Simulation summary

Mg₄Ac₈Ni₄O₂₃N (space group P4mm) | r2SCAN meta-GGA | max. atomic spin moment ms: 0.615 μ_B
Ga₃Al₅N₄P₄ (space group Pm), mercury substituting for gallium (Hg(Ga)) (next to 3 N and 1 P), 1 out of 6 | HSE06 hybrid DFT | substitution energy E_sub: 1.99 eV
CaNiRuGe₂ (calcium nickel ruthenium germanide) (space group I4̄m2), (100)-oriented surface, film thickness 8.0 Å | DFT (PBEsol) | specific surface energy: 1.60 J m⁻²
Sn6Ge5Si5 (space group P3m1), Bi substituting for Ge (site 1 of 5), 1 in 15 | r2SCAN meta-GGA | lattice parameter a: 4.216 Å | c-axis lattice parameter: 27.69 Å | average of the 4 shortest interatomic distances from the doping site: 2.818 Å | per-atom volume change ΔV/V0: 1.470 %